Computed values

## MoO2(acac)2/HCOOH thermal ALD process for Mo on Mo(321), doses: 10 Pa for 2 s then 100 Pa for 10 s, with 5 s purges, acac: acetylacetonate
a mean-field microkinetic model on rev-vdW-DF2 (worse than guessing on published processes) results
remark: this model missed its lab check; every site acts as a step edge in the model; the precursor already loosens a ligand as it lands; the model has no sink for the precursor's carbon, so any that stays limits growth; saturation is unsure, as dense layers rebuild the surface; no growth of Mo, with solid C favoured; that may be false, as this functional puts deposition too far uphill
net Mo growth per cycle (100 °C): 0.00 atoms/nm²
net Mo growth per cycle (200 °C): 0.00 atoms/nm²

## thermal ALD of Mo2N on Mo/N-terminated β-Mo2N(001) from Mo(C6H6)2, then NH3, then H2, doses: 10 Pa for 2 s then 100 Pa for 10 s then 100 Pa for 10 s, with 5 s purges
a mean-field microkinetic model on optB88-vdW//rev-vdW-DF2 (worse than guessing on published processes) results
remark: this model missed its lab check; the model lacks some of a nitride's states, so a lack of growth may be false; the model has no sink for the precursor's carbon, so any that stays limits growth; saturation is unsure, as dense layers rebuild the surface; no growth of Mo2N, with solid C favoured; that may be false, as this functional puts deposition too far uphill; not yet steady
net Mo growth per cycle (300 °C): 0.017 atoms/nm²
net N growth per cycle (300 °C): 0.017 atoms/nm²

## thermal ALD of MoSi2 on Mo/Si-terminated tetragonal MoSi2(110) from Mo((CH3)3CN)2(N(CH3)2)2, then SiH3N(CH3)2, doses: 10 Pa for 2 s then 100 Pa for 10 s, with 5 s purges
a mean-field microkinetic model on RPBE//rev-vdW-DF2 (worse than guessing on published processes) results
remark: this model missed its lab check; growth from the precursor alone may be false; the model has no sink for the precursor's carbon, so any that stays limits growth; saturation is unsure, as dense layers rebuild the surface; no growth of MoSi2, with solid C favoured; that may be false, as this functional puts deposition too far uphill
net Mo growth per cycle (200 °C): 0.00 atoms/nm²
net Si growth per cycle (200 °C): 0.00 atoms/nm²

## three-step thermal ALD of Mo5Si3 with MoCl4, SiHCl3 and H2 pulses, in that order, on Si-terminated Mo5Si3(110), doses: 10 Pa for 2 s then 100 Pa for 10 s then 100 Pa for 10 s, with 5 s purges
a mean-field microkinetic model on RPBE//rev-vdW-DF2 (worse than guessing on published processes) results
remark: this model missed its lab check; some by-products' volatility is assumed; etching; that may be false, as this functional puts deposition too far uphill
net Mo growth per cycle (400 °C): -0.29 atoms/nm²
net Si growth per cycle (400 °C): -0.17 atoms/nm²